SiO2 [P3121], α-quartz structure, in tension along [2-1-10], other stresses relaxed
functional: r²SCAN
remark: not checked against measurements; in r2SCAN an instability sets in before the peak; the crystal gives way abruptly
engineering strain at the peak of the tensile stress–strain curve: 36.2 %

lithium niobium oxide (LiNbO3) [#161], LiNbO3-type phase, stretched in the [10-10] direction under uniaxial stress conditions
functional: r²SCAN
remark: not checked against measurements; the functionals may not fail in the same way
engineering strain at the peak of the tensile stress–strain curve: 8.8 %